Task: estimate the r²SCAN shifted to the HSE06 gap result for Na2V3SeS6 (space group Amm2).
Answer: long-wavelength limit of the optical refractive index n_∞ 3.60, high-frequency dielectric constant 13.0, RI at 589 nm 3.23, birefringence in the long-wavelength limit 0.263, birefringence (λ = 589 nm) 2.033 and direct absorption edge (α = 1 μm⁻¹) 1.11 eV

Task: estimate the r²SCAN shifted to the HSE06 gap result for Ta2Ru3Sn2 intermetallic (space group R3m, #160).
Answer: long-wavelength limit of the optical refractive index n_∞ 4.65, high-frequency dielectric constant 21.7, RI at 589 nm 6.37, birefringence in the long-wavelength limit 0.104, birefringence (λ = 589 nm) 0.517 and direct absorption edge (α = 1 μm⁻¹) 1.56 eV

Q: What does r²SCAN+U+rVV10 shifted to the HSE06 gap give for the magnesium nickel cobalt oxide MgNiCo5O12 (space group P1, #1)?
A: The long-wavelength limit of the optical refractive index n_∞ is 2.68, the high-frequency dielectric constant is 7.17, the RI at 589 nm is 3.01, the birefringence in the long-wavelength limit is 0.547, the birefringence (λ = 589 nm) is 0.725 and the direct absorption edge (α = 1 μm⁻¹) is 2.63 eV.

Q: What does r²SCAN+rVV10 shifted to the HSE06 gap give for RaCmCl5 (space group C2/c, #15)?
A: The long-wavelength limit of the optical refractive index n_∞ is 1.85, the high-frequency dielectric constant is 3.41, the RI at 589 nm is 1.87, the birefringence in the long-wavelength limit is 0.032, the birefringence (λ = 589 nm) is 0.034 and the Abbe number V_d is 47.

Task: estimate the r²SCAN+U shifted to the HSE06 gap result for the barium thulium nickel oxide BaTm2NiO5 (space group Pnma, #62).
Answer: long-wavelength limit of the optical refractive index n_∞ 2.01, high-frequency dielectric constant 4.03, RI at 589 nm 2.05, birefringence in the long-wavelength limit 0.024, birefringence (λ = 589 nm) 0.027 and Abbe number V_d 36

Task: estimate the r²SCAN shifted to the HSE06 gap result for the cerium dysprosium sulfide CeDyS3 (space group Pnma, #62).
Answer: long-wavelength limit of the optical refractive index n_∞ 2.60, high-frequency dielectric constant 6.78, RI at 589 nm 2.65, birefringence in the long-wavelength limit 0.128, birefringence (λ = 589 nm) 0.052 and direct absorption edge (α = 1 μm⁻¹) 1.58 eV

Q: What does r²SCAN shifted to the HSE06 gap give for CaPbGa4O8 (space group Imm2)?
A: The long-wavelength limit of the optical refractive index n_∞ is 1.90, the high-frequency dielectric constant is 3.62, the RI at 589 nm is 1.95, the birefringence in the long-wavelength limit is 0.026, the birefringence (λ = 589 nm) is 0.030 and the Abbe number V_d is 28.

Q: What does r²SCAN shifted to the HSE06 gap give for rhombohedral beta-cuprous thiocyanate?
A: The long-wavelength limit of the optical refractive index n_∞ is 2.13, the high-frequency dielectric constant is 4.56, the RI at 589 nm is 2.23, the birefringence in the long-wavelength limit is 0.618, the birefringence (λ = 589 nm) is 0.703 and the Abbe number V_d is 16.

Q: What does r²SCAN shifted to the HSE06 gap give for SrInNbO5 (space group C2/c)?
A: The long-wavelength limit of the optical refractive index n_∞ is 2.00, the high-frequency dielectric constant is 4.00, the RI at 589 nm is 2.06, the birefringence in the long-wavelength limit is 0.043, the birefringence (λ = 589 nm) is 0.055 and the Abbe number V_d is 25.

Task: estimate the r²SCAN shifted to the HSE06 gap result for K3AsO3S (space group R3c, #161).
Answer: long-wavelength limit of the optical refractive index n_∞ 1.68, high-frequency dielectric constant 2.81, RI at 589 nm 1.70, birefringence in the long-wavelength limit 0.089, birefringence (λ = 589 nm) 0.102 and Abbe number V_d 34

Task: estimate the r²SCAN shifted to the HSE06 gap+SOC result for the lutetium bismuth chloride LuBiCl6 (space group C2, #5).
Answer: long-wavelength limit of the optical refractive index n_∞ 1.95, high-frequency dielectric constant 3.80, RI at 589 nm 2.02, birefringence in the long-wavelength limit 0.071, birefringence (λ = 589 nm) 0.081 and Abbe number V_d 17

Task: estimate the r²SCAN shifted to the HSE06 gap result for the cesium silver platinum fluoride CsAgPtF6 (space group P312, #149).
Answer: long-wavelength limit of the optical refractive index n_∞ 1.54, high-frequency dielectric constant 2.36, RI at 589 nm 1.56, birefringence in the long-wavelength limit 0.037, birefringence (λ = 589 nm) 0.044 and Abbe number V_d 38

Q: What does r²SCAN+rVV10 shifted to the HSE06 gap give for C11H16Ag4I4N4 (space group P2/c)?
A: The long-wavelength limit of the optical refractive index n_∞ is 1.93, the high-frequency dielectric constant is 3.72, the RI at 589 nm is 1.99, the birefringence in the long-wavelength limit is 0.102, the birefringence (λ = 589 nm) is 0.124 and the Abbe number V_d is 21.

Q: What does r²SCAN+rVV10 shifted to the HSE06 gap give for C24H40N2O12 (space group P-1, #2)?
A: The long-wavelength limit of the optical refractive index n_∞ is 1.66, the high-frequency dielectric constant is 2.76, the RI at 589 nm is 1.69, the birefringence in the long-wavelength limit is 0.212, the birefringence (λ = 589 nm) is 0.239 and the Abbe number V_d is 30.

Q: What does r²SCAN+rVV10 shifted to the HSE06 gap give for C13H19ClO3 (space group P2_1, #4)?
A: The long-wavelength limit of the optical refractive index n_∞ is 1.62, the high-frequency dielectric constant is 2.61, the RI at 589 nm is 1.63, the birefringence in the long-wavelength limit is 0.071, the birefringence (λ = 589 nm) is 0.076 and the Abbe number V_d is 65.

Q: What does r²SCAN+U shifted to the HSE06 gap give for the bismuth iron palladium oxide Bi2FePdO6 (space group P2_1/c, #14)?
A: The long-wavelength limit of the optical refractive index n_∞ is 2.88, the high-frequency dielectric constant is 8.28, the RI at 589 nm is 3.36, the birefringence in the long-wavelength limit is 0.126, the birefringence (λ = 589 nm) is 0.393 and the direct absorption edge (α = 1 μm⁻¹) is 1.82 eV.

Task: estimate the r²SCAN+rVV10 shifted to the HSE06 gap result for PoCl3F (space group C2/m, #12).
Answer: long-wavelength limit of the optical refractive index n_∞ 2.03, high-frequency dielectric constant 4.12, RI at 589 nm 2.11, birefringence in the long-wavelength limit 0.305, birefringence (λ = 589 nm) 0.370 and Abbe number V_d 17

Q: What does r²SCAN+rVV10 shifted to the HSE06 gap give for the calcium gallium arsenide Ca3GaAs3 (space group P6_3/m, #176)?
A: The long-wavelength limit of the optical refractive index n_∞ is 2.82, the high-frequency dielectric constant is 7.96, the RI at 589 nm is 3.60, the birefringence in the long-wavelength limit is 0.392, the birefringence (λ = 589 nm) is 0.835 and the direct absorption edge (α = 1 μm⁻¹) is 2.22 eV.

Q: What does r²SCAN shifted to the HSE06 gap give for Sc3SbO7 (space group Cmcm)?
A: The long-wavelength limit of the optical refractive index n_∞ is 2.00, the high-frequency dielectric constant is 4.01, the RI at 589 nm is 2.04, the birefringence in the long-wavelength limit is 0.015, the birefringence (λ = 589 nm) is 0.016 and the Abbe number V_d is 39.

Q: What does r²SCAN+U shifted to the HSE06 gap give for the erbium molybdenum oxide Er5Mo2O12 (space group C2, #5)?
A: The long-wavelength limit of the optical refractive index n_∞ is 2.22, the high-frequency dielectric constant is 4.92, the RI at 589 nm is 2.59, the birefringence in the long-wavelength limit is 0.237, the birefringence (λ = 589 nm) is 1.019 and the direct absorption edge (α = 1 μm⁻¹) is 1.71 eV.

Task: estimate the r²SCAN+rVV10 shifted to the HSE06 gap result for Ta6LaCs2O3Br15 (space group P-31c, #163).
Answer: long-wavelength limit of the optical refractive index n_∞ 2.29, high-frequency dielectric constant 5.24, RI at 589 nm 2.49, birefringence in the long-wavelength limit 0.011, birefringence (λ = 589 nm) 0.027 and direct absorption edge (α = 1 μm⁻¹) 2.20 eV

Q: What does r²SCAN+rVV10 shifted to the HSE06 gap give for TiSe2O6 (space group R3, #146)?
A: The long-wavelength limit of the optical refractive index n_∞ is 2.03, the high-frequency dielectric constant is 4.13, the RI at 589 nm is 2.10, the birefringence in the long-wavelength limit is 0.189, the birefringence (λ = 589 nm) is 0.209 and the Abbe number V_d is 21.

Q: What does r²SCAN+U shifted to the HSE06 gap give for the lithium cobalt hafnium oxide Li4CoHfO6 (space group C2, #5)?
A: The long-wavelength limit of the optical refractive index n_∞ is 2.17, the high-frequency dielectric constant is 4.70, the RI at 589 nm is 2.30, the birefringence in the long-wavelength limit is 0.107, the birefringence (λ = 589 nm) is 0.135 and the Abbe number V_d is 10.

Task: estimate the r²SCAN+rVV10 shifted to the HSE06 gap result for the potassium barium mercury selenide K2BaHg2Se4 (space group C2/m, #12).
Answer: long-wavelength limit of the optical refractive index n_∞ 2.47, high-frequency dielectric constant 6.08, RI at 589 nm 2.85, birefringence in the long-wavelength limit 0.253, birefringence (λ = 589 nm) 0.487 and direct absorption edge (α = 1 μm⁻¹) 1.66 eV